First-principles data

When the gas-phase dissociative electron attachment e⁻ + InMe(NCO) → InMe⁻ + NCO is calculated with ωB97M-V//ωB97X-D3(BJ) (remark: not checked against measurements), the thermochemical threshold energy at 0 K is 2.47 eV. We ran DFT-r2SCAN on an O atom (of a hydroxyl; neighbours Ga at 1.88 Å (which has 4 O), In at 2.15 Å (5 O); H at 0.966 Å; 0.97 Å from the defect) at interstitial H (charge +1; as a hydroxyl; nearest metals Ga at 2.4 Å, In at 2.6 Å, Zn at 3.2 Å, Zn at 3.4 Å and Ga at 3.8 Å) in InGaZnO₄ (amorphous, low density, 5.24 g/cm³) (remark: such values missed their lab check; a learned potential made the glass; the structure isn't a minimum in HSE06; the sign means little, as η is near 1) and found that its quadrupole coupling C_Q of ¹⁷O is 7.49 MHz and its field-gradient asymmetry η is 0.90. When an O vacancy near the interface of Al2O3 on GaN(0001) (2.9 Å into the amorphous Al2O3 from interface 2, the N face, (000-1), of GaN against Al2O3, at a site bonded to 3 Al, Fermi level at the VBM of GaN, against O2 molecules) is calculated with DFT-r2SCAN (remark: one site in one model; includes a wider rearrangement of the stack; a lower structure may be missing; not checked against measurements), the formation energy (charge +2) is 3.87 eV. When C on N's site in Si2N2O (Cmc21) (charge 0, spin 1/2, about C1 symmetry, nucleus: Si with 1 O at 1.62 Å, 2 N at 1.72 to 1.73 Å and 1 C at 1.81 Å, 1.81 Å from the atom with the most spin) is calculated with DD-PBE0 on HSE06 geometries (remark: the isotropic part lacks core polarization), the isotropic ²⁹Si hyperfine coupling a is 35.6 MHz and the axial ²⁹Si hyperfine coupling b (A∥ = a + 2b) is -1.27 MHz. We ran PBEsol on r2SCAN+rVV10 geometries on a shorted capacitor of tetragonal (P4mm) BaTiO3 (001) between V(001) electrodes (16 cation planes thick, ending in TiO2 below and BaO above, bcc V strained to fit the film, abrupt single-domain model, polarized away from the top interface) (remark: the same calculation in HSE06 missed its lab check; the electrode is strained by up to 5.9%; carriers spilled into the film in r2SCAN+rVV10, so barriers and fields reflect a pinned band edge, not the interface) and found that its electron barrier (interface that the polarization points away from) is -0.41 eV, its electron barrier (interface that the polarization points toward) is -0.06 eV, its hole barrier (interface that the polarization points away from) is 2.24 eV and its hole barrier (interface that the polarization points toward) is 1.89 eV. We ran PBEsol ΔSCF on r2SCAN+rVV10 geometries on a surface Mg atom (bonded to 5 O; 2.2 Å below the adsorbate-free surface's top heavy atom) beside the adsorbed product of the step SiMe3(NMe2) → SiMe3* + NMe2* on pristine MgO (100) facet (surface coverage 0.71 nm⁻²) (remark: its lab check passed, but had no case like this; the product may have lower forms) and found that its core-level Mg 2p3/2 binding-energy shift (relative to the substrate's own line) is 0.42 eV. We ran LAK on r2SCAN geometries on an O atom (neighbours In at 2.00 Å (which has 5 O), In at 2.04 Å (5 O), In at 2.09 Å (6 O); 2.96 Å from the defect) at an O vacancy (charge +1; the missing O was bonded to 3 In and 1 Zn; nearest metals Zn at 1.8 Å, In at 2.2 Å, In at 2.3 Å, In at 2.5 Å and In at 3.6 Å) in amorphous In-Ga-Zn oxide (In:Ga:Zn = 5:1:3) (remark: a learned potential made the glass; it may ionize in a larger cell; this form is never the stable one in HSE06) and found that its net s spin on the atom (in its PAW sphere) is 0.004 electrons and its net p spin on the atom (in its PAW sphere) is 0.044 electrons. We ran transition-state theory on HSE06-D3(BJ)//r2SCAN+rVV10 on the reaction Sn (second layer) + Si (top layer) → Sn (top layer) + Si (second layer) (direct exchange between the top two layers; the two bonded atoms swap places directly, with no adatom or vacancy to help) on H-covered Si(001)-2×1, strained by +1.5% in its plane (2.44 nm² slab cell) (remark: not checked against measurements) and found that its log10 of the rate constant of crossing the barrier in s⁻¹ (400 °C) is -7.4, its log10 of the rate constant of crossing the barrier in s⁻¹ (600 °C) is -2.4, its log10 of the rate constant of crossing the barrier in s⁻¹ (800 °C) is 0.8 and its log10 of the rate constant of crossing the barrier in s⁻¹ (1000 °C) is 2.9. When the reaction Mo(CO)6 → Mo(CO)6* (between the inhibitors) at a full inhibitor layer of (dimethylamino)trimethylsilane (bound by SiMe3(NMe2) → SiC5H14N* + ½ H2; 2.0 per nm²) on bare Mo(110) (1.54 nm² cell, gas at 10 Pa) is calculated with transition-state theory on rev-vdW-DF2//r2SCAN+rVV10 (remark: not checked against measurements; from a constrained structure, not a true saddle; its electronic state is in doubt; the inhibitors move aside, over an unknown barrier; the top may be a constrained point on the way into the layer; with estimated vibrations), the log10 of the rate constant of the reaction from the adsorbed state in s⁻¹ (250 °C) is 3.6. We ran DFT-r2SCAN on the Σ75 52.2° asymmetric (3 -4 0)/(2 -11 10) GB in fcc Cu with segregated N (minimum-energy arrangement found, solute density 8.34 atoms nm⁻²) (remark: not checked against measurements; the solute changed the boundary's structure; a lower structure may exist) and found that its segregation energy from its most stable site in bulk Cu (negative if bound) (mean per solute atom) is -0.88 eV. We ran transition-state theory on HSE06-D3(BJ)//r2SCAN+rVV10 with a CCSD(T) cluster correction on the etch step (*Si)(*SiH)2SiH + NH3(g) → (*Si)(*SiH)SiH(NH2) + *SiH2 (NH3 breaking the Si-Si chain bond) on (110)-oriented silicon in which every top surface atom carries one H atom (periodic slab with a lateral area of 1.25 nm²) (remark: r2SCAN+rVV10 missed its lab check on barriers) and found that its log10 of the rate of crossing the barrier in s⁻¹ (from the gas at 1 Torr, per free site, 25 °C) is -27.7, its log10 of the rate of crossing the barrier in s⁻¹ (from the gas at 1 Torr, per free site, 250 °C) is -14.8, its log10 of the rate of crossing the barrier in s⁻¹ (from the gas at 1 Torr, per free site, 600 °C) is -7.7 and its log10 of the rate constant of crossing the barrier in s⁻¹ (from the adsorbed state, 25 °C) is -21.4. When the gas-phase dissociative ionization e⁻ + SnMe3(NMe2) → SnMe2(NMe2)⁺ + CH3 + 2 e⁻ is calculated with r2SCAN-D4//ωB97X-D3(BJ) (remark: not checked against measurements), the thermochemical threshold energy at 0 K is 8.55 eV. When vacancy-mediated platinum diffusion in orthorhombic titanium disilicide (Fddd, no. 70) (substitutional on the Si site, paired with a Si vacancy, a < b < c setting, chemical potentials limited by the elemental phases or spontaneous vacancy formation, competing compounds neglected) is calculated with DFT-r2SCAN (remark: this method missed its lab check; an upper bound; diffusion in real samples may be far faster), the activation energy of diffusion with equilibrium vacancies (Ti-rich) is 1.90 eV and the activation energy of diffusion with equilibrium vacancies (Si-rich) is 2.69 eV. We ran ωB97M-V//ωB97X-D3(BJ) on gaseous MoO(OMe)⁺ (cation of: methoxooxomolybdenum) and found that its ground-state spin multiplicity is 3. When H_i near the a-HfO₂/a-InGa₃Zn₂O₈ interface (host a-HfO₂, depth from interface 2: 6.0 Å, bonded neighbors: 1 O at q = +1, 2 Hf at q = -1, Fermi level: VBM of a-InGa₃Zn₂O₈, reservoir: H₂ molecules) is calculated with DFT-r2SCAN (remark: one site in one model; not checked against measurements), the formation energy (charge 0) is 2.17 eV and the formation energy (charge -1) is 3.10 eV. When monoclinic HfPdGe (P2₁/m, no. 11) (r²SCAN meta-GGA geometry, axes labelled c, a, b from longest to shortest) is calculated with r2SCAN + spin-orbit coupling + Boltzmann transport with a constant mean free path (remark: the same calculation in r2SCAN missed its lab check; so anisotropic that a polycrystal's value can lie far from the mean), the apparent carrier density from the size of the mean Hall coefficient at 295 K is 0.642 ×10²² cm⁻³ and the Hall mobility at 295 K per nm of mean free path is 1.83 cm²/(V s). When a surface O atom (bonded to 2 Al, and to Al of the adsorbate; accepting an H bond from O; level with the adsorbate-free surface's top heavy atom; one of 2 alike) beside the adsorbed product of the step O-H* + O-AlMe2* → (O)2AlMe* + CH4 (earlier: AlMe3 monomer binds at O-H and loses Me as CH4) on surface-hydroxylated (0001) α-Al₂O₃ (areal density of bridging OH = 15.3 nm⁻²) (surface coverage 0.73 nm⁻²) is calculated with PBEsol ΔSCF on r2SCAN+rVV10 geometries (remark: its lab check passed, but had no case like this; the product may have lower forms), the core-level O 1s binding energy (from the vacuum level of the adsorbate-free surface, calibrated to one measured line) is 534.04 eV and the core-level O 1s binding-energy shift (relative to the substrate's own line) is -0.30 eV. When one CO2 molecule in densified vitreous SiO₂ (bottleneck geometry for a single cell: centre to nearest atom of the empty glass 2.11 Å, ring composition 8 Si and 8 O, shortest guest–glass separation C···O 2.43 Å) is calculated with r2SCAN+rVV10 (remark: not checked against measurements; the glass is a bond-switching model; a lower path may be missing), the barrier to permeation (highest point of the easiest path through the glass, relative to the free gas) is 2.24 eV, the barrier to diffusion (highest point of the easiest path through the glass, relative to the lowest site) is 2.47 eV and the zero-point correction to the barrier to permeation is 0.06 eV. We ran ωB97M-V//ωB97X-D3(BJ) on the gas-phase dissociation TiCp2Me⁻ → TiCpMe + Cp⁻ (remark: not checked against measurements) and found that its dissociation energy at 0 K is 2.49 eV. We ran PBEsol on HSE06 geometries on substitutional copper on the titanium site (Cu_{Ti}) in rutile (titanium dioxide) (charge 0, spin 3/2, about C1 symmetry, nucleus: Ti with 6 O at 1.81 to 2.14 Å, 3.06 Å from the atom with the most spin) (remark: a lower, rearranged state exists) and found that its net spin on the atom (in its Voronoi cell) is -0.014 electrons. We ran DFT (LDA) on wurtzite ZnO doped with 16.7% Mg on the cation sites (biaxially strained (+3%) (0001) film, single Zn₄₀Mg₈O₄₈ SQS, coherent polarization reversal through the layered hexagonal phase) (remark: not checked against measurements) and found that its switching barrier is 94.7 meV per formula unit and its energy of the reversed state relative to the start, with the dopants left in place is -0.1 meV per formula unit. We ran PBE0-D3(BJ)/SMD//B3LYP-D4 on Ge-H bond oxidation by H₂O₂ in water (SiGe cluster model GeH(SiH₃)F-H) (microsolvated by 3 additional waters, etchant at 1 mol L⁻¹, alternative to the lowest-energy path found, oxidation in a single step) (remark: this method missed its lab check; ωB97M-V's barriers for Ge and SiGe are far above those from measured etch rates) and found that its Gibbs energy barrier at 25 °C (largest rise from the reactants or any minimum reached first) is 134.6 kJ/mol. We ran rev-vdW-DF2 on SiF₃N(CH₃)₂* → N(CH₃)₂* + SiF₃* on Si-terminated NbSi₂(10-12) (remark: this method missed its lab check; DFT didn't follow the whole path) and found that its activation barrier from the adsorbed reactant is 0.56 eV and its energy of the transition state relative to the gas-phase reactant is -0.01 eV. We ran r2SCAN+rVV10 on a surface O atom (bonded to 2 H and Zr; donating an H bond to N; 0.7 Å above the adsorbate-free surface's top heavy atom) beside reacted benzotriazole (split into C6H4N3 (on Zr) and H (on O)) on hydroxylated monoclinic ZrO₂ (-111) facet with 4.5 μ-OH groups per nm² (surface coverage 0.75 nm⁻²) (remark: other products may be lower) and found that its shortest bond length O-H is 0.97 Å, its longest bond length O-H is 1.01 Å, its bond length O-Zr is 2.30 Å and its hydrogen-bond length from H to its acceptor (donated to N) is 1.67 Å. When wurtzite GaN doped with 33.3% Lu on the cation sites ((0001) monodomain film, in-plane biaxial strain -2%, a single quasi-random Ga₃₂Lu₁₆N₄₈ configuration) is calculated with DFT (LDA) (remark: not checked against measurements), the elastic constant C11 is 276 GPa, the elastic constant C12 is 150 GPa, the elastic constant C13 is 132 GPa, the elastic constant C33 is 267 GPa and the elastic constant C44 is 57 GPa. When an extra Cu atom in amorphous Si4O5N2 (charge +1, Fermi level at mid-gap, mean over cells' lowest sites) is calculated with DD-PBE0 on r2SCAN geometries (remark: not checked against measurements; a learned potential made the glass), the solution energy (against a free Cu atom) is -2.16 eV. We ran r2SCAN+rVV10 on (Er, Ta) co-doped rutile TiO₂ with 1 Er and 1 Ta on Ti sites in 8 formula units (energetically most favorable arrangement found, stress-free monoclinic cell (Cm)) (remark: not checked against measurements; 4f levels left out) and found that its share of O in the valence band edge is 0.98 and its share of Ti in the conduction band edge is 0.92. We ran DFT (LDA) on perovskite BaZrO3 ((110) film at 0% biaxial strain, space group C2/m) (remark: not checked against measurements; its symmetry isn't settled) and found that its strain energy relative to the stress-free cell is 0.4 meV per formula unit and its mean in-plane stress (positive if tensile) is 0.2 GPa. We ran r2SCAN+rVV10 on Cr adatom on free-standing graphene with a hexavacancy (one six-membered ring missing) whose 6 rim atoms are replaced by O (remark: this method missed its lab check) and found that its binding energy (at its deepest site, against the free atom, positive if bound) is 1.44 eV, its energy relative to bulk Cr (at its deepest site) is 2.31 eV and its energy relative to an adatom on the pristine sheet (at its deepest site) is -1.02 eV. When gaseous AsF4⁻ (singlet, anion of: arsenic tetrafluoride) is calculated with ωB97X-D3(BJ), the Hirshfeld charge on the As atom is 0.29 e, the least positive Hirshfeld charge on one F atom is -0.38 e and the most positive Hirshfeld charge on one F atom is -0.26 e. When gaseous RhCp(CO) (name: carbonyl(cyclopentadienyl)rhodium) is calculated with ωB97M-V without VV10//ωB97X-D3(BJ) (remark: a ground state's spin is unsure), the dipole moment is 2.04 D. We ran r2SCAN+rVV10 + transition-state theory with a kT/h prefactor on a regular indium–oxygen bond near the interface of amorphous SiO₂ deposited on amorphous InGaZnO₄ (model 2) (0.4 Å into the amorphous SiO2 from interface 1, total charge 0, reaction: In-O + HF → In-F + H-O) (remark: one path at one site in one model; the bonds that change differ from those named; not checked against measurements) and found that its log10 of the zero-point-corrected forward rate per second (at 125 °C) is -2.6 and its log10 of the zero-point-corrected forward rate per second (at 400 °C) is 4.0.